Within r²SCAN, an In atom (bonded to 6 O at 2.08 to 2.35 Å) in InGaZnO<sub>4</sub> (amorphous, low density, 5.53 g/cm³) (undefected host, quenched structure no. 3) (remark: such values missed their lab check, which had only other elements; a learned potential made the glass; the sign means little, as η is near 1) is found to have a quadrupole coupling constant C_Q of ¹¹⁵In of -128 MHz and an asymmetry parameter of the nuclear quadrupole interaction of 0.98.